Relaxed structures from a DFT study of Ge on Si's site at the C core of the 90° Shockley partial in SiC (F-43m)

They can include metastable forms and reference structures, such as a clean host or a free molecule. Learned potentials proposed many of the starting structures, and made any amorphous part.

The defect in the dipole's cell (C288GeSi287, charge +2), relaxed in r2SCAN:
576
Lattice="15.0888 -15.1411 0.0158 16.9147 15.1411 -0.0209 0 0 12.3218" pbc="T T T"
C 8.444 -7.884 0.015
C 15.645 -5.363 0.004
C 20.929 -5.38 0.005
Si 22.702 -4.784 0.021
Si 6.603 -4.705 0.01
Si 17.433 -4.734 0.002
C 22.755 -2.9 0.022
C 27.851 -2.918 0.006
C 6.53 -2.806 0.005
C 12.187 -2.824 0.002
Si 2.882 -2.202 0.008
Si 14.03 -2.203 0.002
C 2.636 -0.31 0.021
C 14.277 -0.315 0.004
Si 6.045 0.374 0.026
C 16.267 2.211 -0.003
C 27.284 2.155 0.009
Si 18.072 2.844 -0.005
Si 29.052 2.829 -0.006
Si 12.824 2.904 -0.003
C 18.15 4.734 -0.001
C 23.549 4.68 0.025
C 12.863 4.764 0.003
Si 25.352 5.326 0.002
Si 14.63 5.38 0
Si 19.949 5.354 0.003
C 9.341 7.244 -0.003
C 14.637 7.255 0.004
C 19.967 7.254 0
Si 11.107 7.856 0.018
Si 16.402 7.888 -0.002
Si 21.755 7.888 0.007
C 11.085 9.715 0.046
C 16.367 9.775 -0.007
C 21.733 9.792 -0.004
Si 12.831 10.355 0.004
Si 18.131 10.407 -0.009
C 18.039 12.299 -0.018
Si 10.932 0.505 0.109
Si 23.548 2.752 0.078
Si 24.527 -2.327 0.171
C 25.062 -0.506 0.61
Si 8.785 0.517 1.198
C 26.597 -0.497 1.316
C 13.063 -12.936 1.546
Si 14.819 -12.293 1.549
C 14.742 -10.406 1.547
C 20.033 -10.366 1.531
Si 16.507 -9.768 1.546
C 11.131 -7.889 1.546
C 16.493 -7.884 1.544
C 21.778 -7.88 1.539
Si 12.931 -7.257 1.547
Si 23.548 -7.288 1.55
Si 18.263 -7.248 1.543
C 12.966 -5.353 1.547
C 18.293 -5.368 1.542
C 7.551 -5.302 1.546
Si 20.068 -4.751 1.544
Si 9.366 -4.674 1.511
Si 14.772 -4.732 1.545
C 20.149 -2.868 1.538
C 14.875 -2.838 1.546
C 9.405 -2.736 1.458
Si 11.324 -2.166 1.527
Si 16.695 -2.206 1.537
C 22.17 -0.382 1.485
C 16.928 -0.319 1.523
Si 18.759 0.311 1.495
Si 30.181 0.312 1.508
C 3.265 2.23 1.532
C 13.637 2.223 1.539
C 18.954 2.199 1.525
C 8.446 2.32 1.472
Si 20.793 2.803 1.531
Si 4.981 2.913 1.514
Si 15.423 2.854 1.538
Si 10.202 2.954 1.53
C 15.492 4.738 1.54
C 20.845 4.708 1.54
C 26.246 4.663 1.537
C 10.218 4.795 1.539
Si 6.697 5.41 1.51
Si 11.991 5.386 1.544
Si 17.275 5.37 1.538
C 17.29 7.26 1.539
C 22.667 7.25 1.547
Si 13.75 7.875 1.545
Si 19.072 7.889 1.538
C 13.717 9.749 1.547
C 19.044 9.787 1.534
Si 15.466 10.395 1.534
Si 20.822 10.425 1.534
C 15.378 12.281 1.522
Si 17.116 12.928 1.521
C 16.904 14.82 1.514
Si 11.133 -9.807 1.55
Si 7.545 -7.24 1.557
C 23.544 -5.444 1.558
Si 25.295 -4.838 1.624
C 3.83 -2.815 1.553
Si 21.925 -2.272 1.551
Si 26.97 -2.332 1.554
Si 5.611 -2.158 1.566
C 5.338 -0.265 1.607
C 11.714 -0.296 1.585
Si 3.472 0.349 1.559
Si 13.49 0.34 1.553
Si 26.273 2.723 1.552
Si 22.654 5.325 1.565
C 11.99 7.244 1.555
C 25.268 -2.998 1.715
C 24.385 2.103 1.663
Si 23.921 0.229 1.869
C 9.085 -0.28 2.93
Si 8.59 -2.123 3.032
C 29.288 -0.337 3.008
Si 21.339 0.268 3.016
Si 27.407 0.263 2.96
Si 7.58 2.96 3.021
C 7.581 4.803 3.046
C 15.722 -12.926 3.087
Si 17.465 -12.279 3.09
C 12.054 -10.424 3.087
C 17.398 -10.4 3.086
Si 13.835 -9.782 3.086
Si 19.149 -9.755 3.081
C 8.443 -7.888 3.095
C 13.825 -7.887 3.085
C 19.134 -7.887 3.082
Si 15.609 -7.256 3.084
Si 20.896 -7.269 3.08
Si 10.237 -7.238 3.084
C 15.645 -5.366 3.083
C 20.905 -5.415 3.084
C 10.257 -5.306 3.072
Si 22.671 -4.844 3.09
Si 6.653 -4.652 3.092
Si 12.08 -4.711 3.086
Si 17.432 -4.735 3.082
C 22.677 -3.019 3.087
C 27.854 -2.904 3.1
C 12.158 -2.806 3.093
C 17.532 -2.848 3.079
C 6.65 -2.675 3.09
Si 2.872 -2.203 3.086
Si 14.02 -2.197 3.087
Si 19.325 -2.224 3.075
C 2.638 -0.309 3.086
C 14.277 -0.31 3.102
C 19.541 -0.335 3.054
Si 0.826 0.326 3.069
Si 16.1 0.326 3.078
Si 10.865 0.36 3.101
C 11.011 2.241 3.063
C 16.277 2.212 3.075
C 21.655 2.155 3.094
C 27.25 2.161 3.063
C 5.829 2.346 3.066
Si 18.084 2.842 3.07
Si 29.037 2.818 3.059
Si 12.79 2.863 3.076
C 12.845 4.737 3.082
C 18.156 4.735 3.075
C 23.546 4.679 3.126
Si 25.353 5.322 3.085
Si 9.344 5.407 3.074
Si 14.62 5.367 3.08
Si 19.956 5.356 3.079
C 14.63 7.245 3.083
C 9.34 7.254 3.082
C 19.977 7.263 3.078
Si 11.11 7.85 3.101
Si 16.398 7.883 3.079
Si 21.772 7.899 3.083
C 11.095 9.699 3.128
C 16.363 9.771 3.075
C 21.765 9.827 3.073
Si 12.831 10.358 3.093
Si 18.127 10.404 3.071
C 18.033 12.296 3.062
Si 14.471 12.915 3.054
Si 5.992 0.506 3.185
Si 23.534 2.754 3.186
Si 24.359 -2.349 3.265
C 23.845 -0.516 3.729
Si 8.128 0.522 4.283
C 22.303 -0.503 4.402
C 26.74 -0.382 4.544
C 13.046 -12.939 4.62
Si 14.811 -12.298 4.625
C 14.738 -10.409 4.627
C 20.033 -10.363 4.629
Si 11.151 -9.785 4.628
Si 16.504 -9.771 4.626
C 11.141 -7.875 4.623
C 16.49 -7.887 4.625
C 21.78 -7.878 4.621
Si 12.936 -7.251 4.624
Si 18.259 -7.253 4.622
Si 23.549 -7.279 4.637
Si 7.544 -7.241 4.635
C 12.97 -5.352 4.621
C 18.288 -5.375 4.623
C 23.546 -5.428 4.643
C 7.551 -5.305 4.632
Si 20.062 -4.765 4.622
Si 9.364 -4.675 4.625
Si 14.775 -4.732 4.623
C 20.135 -2.892 4.619
C 3.816 -2.829 4.621
C 14.879 -2.84 4.622
C 9.401 -2.738 4.625
Si 21.908 -2.329 4.609
Si 26.964 -2.274 4.629
Si 5.587 -2.162 4.625
Si 16.695 -2.206 4.619
C 16.925 -0.319 4.617
Si 3.426 0.347 4.636
Si 13.442 0.344 4.642
Si 18.737 0.316 4.599
Si 30.157 0.309 4.567
C 3.261 2.231 4.618
C 13.628 2.223 4.619
C 18.941 2.204 4.614
C 8.437 2.322 4.558
Si 20.773 2.818 4.618
Si 26.343 2.804 4.634
Si 4.98 2.917 4.622
Si 10.196 2.916 4.597
Si 15.421 2.851 4.614
C 15.49 4.736 4.619
C 20.837 4.719 4.624
C 26.281 4.709 4.62
C 10.215 4.771 4.609
Si 22.647 5.336 4.646
Si 6.699 5.409 4.597
Si 11.986 5.377 4.625
Si 17.275 5.367 4.616
C 11.988 7.237 4.637
C 17.29 7.256 4.617
C 22.664 7.257 4.628
Si 13.75 7.87 4.625
Si 19.071 7.885 4.617
C 13.72 9.742 4.626
C 19.041 9.781 4.611
Si 15.466 10.396 4.614
Si 20.818 10.417 4.611
C 15.376 12.286 4.6
Si 17.115 12.929 4.599
C 16.898 14.823 4.58
Si 25.304 -4.826 4.681
C 25.282 -2.977 4.736
Si 11.293 -2.165 4.65
C 5.203 -0.287 4.674
C 11.571 -0.274 4.69
C 24.56 2.139 4.734
Si 24.992 0.255 4.949
C 7.827 -0.289 5.999
Si 21.511 0.258 6.045
Si 8.325 -2.156 6.105
C 19.626 -0.339 6.1
C 29.369 -0.34 6.123
Si 27.571 0.262 6.078
C 21.685 2.157 6.135
C 5.875 2.258 6.147
Si 18.072 2.844 6.15
Si 7.584 2.946 6.109
C 7.58 4.793 6.131
Si 9.345 5.395 6.149
C 18.038 12.299 6.143
Si 14.475 12.906 6.141
C 15.716 -12.927 6.167
Si 17.459 -12.279 6.17
C 12.057 -10.416 6.169
C 17.398 -10.396 6.167
Si 13.838 -9.778 6.169
Si 19.148 -9.738 6.162
C 8.444 -7.884 6.176
C 13.825 -7.883 6.166
C 19.139 -7.869 6.163
Si 15.609 -7.254 6.166
Si 20.908 -7.25 6.162
Si 10.242 -7.247 6.164
C 15.644 -5.363 6.165
C 20.929 -5.38 6.166
C 10.271 -5.33 6.153
Si 22.702 -4.785 6.181
Si 6.603 -4.705 6.17
Si 12.09 -4.721 6.162
Si 17.433 -4.734 6.163
C 22.755 -2.901 6.182
C 27.85 -2.917 6.166
C 6.53 -2.806 6.166
C 12.187 -2.824 6.162
C 17.535 -2.845 6.159
Si 2.881 -2.202 6.168
Si 14.03 -2.203 6.163
Si 19.336 -2.221 6.151
C 2.636 -0.31 6.182
C 14.277 -0.316 6.164
Si 0.814 0.325 6.157
Si 16.087 0.325 6.151
Si 6.045 0.374 6.187
C 16.267 2.211 6.155
C 27.278 2.156 6.161
C 11.059 2.342 6.153
Si 23.546 2.751 6.214
Si 29.049 2.829 6.151
Si 12.824 2.904 6.158
C 18.15 4.734 6.158
C 23.549 4.68 6.187
C 12.863 4.764 6.164
Si 25.352 5.326 6.164
Si 14.63 5.38 6.161
Si 19.949 5.354 6.162
C 9.341 7.244 6.158
C 14.636 7.255 6.165
C 19.967 7.254 6.16
Si 11.107 7.856 6.179
Si 16.402 7.888 6.158
Si 21.755 7.887 6.163
C 11.084 9.715 6.207
C 16.367 9.775 6.155
C 21.733 9.791 6.154
Si 12.831 10.356 6.164
Si 18.131 10.407 6.151
Si 24.528 -2.329 6.327
Si 10.931 0.505 6.27
C 25.062 -0.512 6.757
Si 8.786 0.517 7.357
C 26.596 -0.497 7.473
C 9.405 -2.734 7.619
C 22.171 -0.383 7.647
C 8.447 2.32 7.633
C 13.059 -12.936 7.705
Si 14.817 -12.293 7.709
C 14.742 -10.406 7.708
C 20.033 -10.366 7.692
Si 11.132 -9.807 7.711
Si 16.506 -9.768 7.707
C 11.132 -7.888 7.707
C 16.493 -7.884 7.705
C 21.778 -7.88 7.7
Si 12.931 -7.257 7.708
Si 23.548 -7.288 7.711
Si 7.546 -7.235 7.717
Si 18.262 -7.248 7.704
C 12.966 -5.353 7.708
C 18.293 -5.369 7.703
C 23.544 -5.444 7.719
C 7.551 -5.299 7.707
Si 20.068 -4.752 7.705
Si 9.367 -4.672 7.672
Si 14.772 -4.733 7.706
C 20.149 -2.869 7.699
C 3.83 -2.815 7.714
C 14.874 -2.838 7.707
Si 21.926 -2.273 7.712
Si 26.969 -2.331 7.713
Si 5.611 -2.158 7.726
Si 11.325 -2.165 7.688
Si 16.694 -2.207 7.698
C 11.715 -0.296 7.745
C 16.925 -0.32 7.684
Si 3.472 0.349 7.719
Si 13.49 0.34 7.713
Si 18.754 0.31 7.655
Si 30.178 0.312 7.668
C 3.265 2.23 7.693
C 13.637 2.223 7.699
C 18.943 2.199 7.682
Si 26.277 2.721 7.705
Si 20.776 2.804 7.684
Si 4.981 2.913 7.675
Si 15.423 2.854 7.698
Si 10.202 2.954 7.691
C 15.492 4.737 7.701
C 20.844 4.71 7.7
C 26.245 4.664 7.698
C 10.218 4.796 7.7
Si 22.651 5.34 7.719
Si 6.697 5.41 7.671
Si 11.991 5.386 7.705
Si 17.275 5.369 7.699
C 11.99 7.244 7.716
C 17.291 7.259 7.699
C 22.665 7.261 7.704
Si 13.75 7.875 7.706
Si 19.072 7.889 7.699
C 13.717 9.75 7.707
C 19.044 9.787 7.694
Si 15.466 10.395 7.695
Si 20.822 10.425 7.694
C 15.377 12.281 7.682
Si 17.115 12.928 7.681
C 16.903 14.82 7.674
Si 25.295 -4.837 7.785
C 5.338 -0.265 7.768
C 24.412 2.078 7.77
C 25.267 -2.996 7.875
Si 23.927 0.221 8.017
C 9.085 -0.279 9.091
Si 27.404 0.262 9.122
C 15.721 -12.926 9.248
C 12.054 -10.424 9.248
C 17.398 -10.401 9.247
Si 13.835 -9.783 9.247
Si 19.149 -9.755 9.242
C 13.825 -7.888 9.246
C 19.134 -7.887 9.243
Si 15.608 -7.256 9.245
Si 20.897 -7.269 9.241
Si 10.24 -7.233 9.244
C 15.645 -5.366 9.244
C 20.905 -5.415 9.245
C 10.258 -5.302 9.233
Si 12.082 -4.709 9.246
Si 17.432 -4.736 9.243
C 22.678 -3.018 9.248
C 17.53 -2.85 9.239
Si 2.872 -2.203 9.247
Si 14.02 -2.197 9.248
Si 19.322 -2.227 9.236
Si 8.591 -2.122 9.193
C 2.638 -0.309 9.247
C 19.533 -0.342 9.214
C 29.287 -0.337 9.169
Si 0.825 0.326 9.23
Si 16.098 0.326 9.239
Si 21.327 0.258 9.175
C 11.012 2.241 9.224
C 16.274 2.211 9.236
C 27.247 2.161 9.224
C 5.829 2.345 9.227
Si 18.08 2.842 9.231
Si 29.036 2.818 9.219
Si 12.791 2.863 9.237
Si 7.58 2.96 9.182
C 12.845 4.737 9.243
C 18.156 4.735 9.236
C 7.581 4.804 9.207
Si 25.359 5.338 9.245
Si 9.344 5.407 9.235
Si 14.62 5.367 9.241
Si 19.956 5.357 9.24
C 14.63 7.245 9.244
C 9.34 7.255 9.243
C 19.977 7.264 9.238
Si 16.398 7.883 9.239
Si 21.771 7.903 9.244
C 16.364 9.771 9.235
C 21.764 9.83 9.234
Si 18.127 10.404 9.232
C 18.033 12.296 9.223
Si 14.47 12.915 9.214
Si 17.464 -12.28 9.25
C 8.448 -7.876 9.255
Si 22.672 -4.843 9.252
Si 6.654 -4.65 9.253
C 27.854 -2.904 9.261
C 12.159 -2.805 9.254
C 6.65 -2.674 9.251
C 14.277 -0.31 9.263
Si 10.866 0.361 9.262
Si 5.991 0.506 9.345
C 21.582 2.138 9.252
C 23.547 4.752 9.285
Si 11.11 7.851 9.262
C 11.094 9.7 9.289
Si 12.831 10.359 9.253
Si 24.36 -2.347 9.426
Ge 23.526 2.757 9.361
C 23.849 -0.509 9.89
Si 8.129 0.523 10.445
C 22.304 -0.5 10.561
C 26.743 -0.385 10.709
Si 30.156 0.309 10.729
C 8.437 2.322 10.719
C 16.898 14.823 10.741
C 13.045 -12.94 10.781
Si 14.811 -12.298 10.786
C 14.738 -10.409 10.788
C 20.033 -10.363 10.79
Si 11.152 -9.784 10.789
Si 16.504 -9.771 10.787
C 11.142 -7.874 10.783
C 16.49 -7.887 10.786
C 21.78 -7.877 10.782
Si 12.936 -7.251 10.785
Si 18.26 -7.252 10.783
Si 23.549 -7.278 10.798
Si 7.545 -7.236 10.797
C 12.971 -5.352 10.782
C 18.288 -5.375 10.784
C 23.547 -5.427 10.805
C 7.551 -5.302 10.793
Si 20.062 -4.765 10.783
Si 25.304 -4.824 10.843
Si 9.365 -4.674 10.786
Si 14.775 -4.732 10.784
C 20.135 -2.892 10.78
C 3.817 -2.829 10.782
C 14.878 -2.841 10.783
C 9.401 -2.736 10.787
Si 21.909 -2.327 10.77
Si 26.965 -2.275 10.792
Si 5.588 -2.162 10.787
Si 11.294 -2.165 10.811
Si 16.694 -2.207 10.78
C 5.205 -0.287 10.835
C 16.922 -0.32 10.778
Si 3.426 0.347 10.797
Si 13.442 0.345 10.804
Si 18.734 0.314 10.761
C 3.261 2.231 10.779
C 13.629 2.223 10.78
C 18.93 2.204 10.78
Si 20.756 2.817 10.785
Si 26.356 2.803 10.806
Si 4.98 2.917 10.783
Si 10.196 2.916 10.758
Si 15.422 2.851 10.776
C 15.491 4.735 10.78
C 20.838 4.719 10.785
C 26.281 4.709 10.78
C 10.215 4.772 10.77
Si 6.699 5.409 10.758
Si 11.986 5.377 10.785
Si 17.275 5.366 10.778
Si 22.644 5.352 10.813
C 11.988 7.237 10.798
C 17.29 7.256 10.779
C 22.662 7.268 10.794
Si 13.75 7.87 10.786
Si 19.071 7.885 10.779
C 13.72 9.742 10.787
C 19.041 9.781 10.772
Si 15.466 10.396 10.774
Si 20.818 10.417 10.773
C 15.376 12.286 10.761
Si 17.115 12.929 10.76
C 25.282 -2.974 10.899
C 11.571 -0.274 10.85
C 24.597 2.12 10.962
Si 24.998 0.244 11.124
C 7.827 -0.289 12.161
Si 21.512 0.26 12.205
Si 27.575 0.261 12.243
C 15.716 -12.926 12.328
Si 17.46 -12.279 12.331
C 12.058 -10.416 12.331
C 17.398 -10.396 12.328
Si 13.838 -9.778 12.33
Si 19.148 -9.738 12.323
C 13.825 -7.883 12.327
C 19.14 -7.869 12.324
Si 15.609 -7.254 12.327
Si 10.242 -7.247 12.325
Si 20.908 -7.25 12.323
C 10.271 -5.33 12.314
Si 12.09 -4.722 12.323
C 17.535 -2.845 12.32
Si 8.326 -2.156 12.267
Si 19.336 -2.221 12.311
C 19.627 -0.338 12.26
C 29.371 -0.341 12.285
Si 0.815 0.325 12.317
Si 16.088 0.325 12.313
C 21.687 2.157 12.294
C 5.875 2.258 12.308
C 11.059 2.342 12.314
Si 7.584 2.946 12.27
C 7.58 4.793 12.292
Si 9.345 5.395 12.31
Si 14.476 12.906 12.302
